MgZn3Se4 in P-43m, interstitial Co, an ordered alloy by hybrid DFT (HSE06) => distance from the Co atom to its nearest neighbour, Se (charge +2) 2.46 Å, distance from the Co atom to its nearest neighbour, Zn (charge +1) 2.61 Å